Calculations on the band of the symmetric Si-C stretch of CH3 bonded to Si (mixed with the symmetric Si-O stretch of O bonded to two Si; one mode per cell) at the reacting site before the step O-SiMe3* + [AlMe2(OiPr)]2 → O-Al2Me3(OiPr)2* + SiMe4 (earlier: SiMe3(NMe2) binds at O-H and loses NMe2 as HNMe2) on low-cristobalite SiO2(101) (single-silanol coverage: 4.9 nm⁻²) (1.6 nm² cell) with DFT-PBEsol (remark: such values missed their lab check in r2SCAN+rVV10; less sure, as it couples to atoms that were held) yield a harmonic wavenumber of 586 cm-1.